First-principles data

TaVNi6 (space group Cmmm) by HSE06 hybrid DFT → bulk modulus 240 GPa
Ga3InCd2O8 (space group R-3m, No. 166) by DFT (PBEsol) → bulk modulus 161 GPa
Sn3ZnLi2Ti6 (space group C2/m, No. 12) by r2SCAN meta-GGA → bulk modulus 97 GPa
tetragonal CdCu2GeSe4 by PET-OMAD-S (machine-learned potential) → bulk modulus 63 GPa
PbMn3 (space group P6_3/mmc, No. 194) by SevenNet-0 (machine-learned potential) → bulk modulus 66 GPa
LiNa3Br4 (space group Pm-3m, No. 221) by DFT-LDA → bulk modulus 28 GPa
GaTa3 (space group Pm-3n, No. 223) by MACE-MPA-0 (machine-learned potential) → bulk modulus 109 GPa
Zn4HgTe5 (space group I-4, No. 82) by PET-OMAD-S (machine-learned potential) → bulk modulus 47 GPa